Q: What does Boltzmann transport with scattering in proportion to the density of states (r2SCAN's bands fitted to HSE06's, with spin-orbit coupling) give for BiRhTe (space group P213, #198) (temperature: 600, bands: hse06)?
A: The Seebeck coefficient without doping at 600 K, with scattering in proportion to the density of states is 201 μV/K.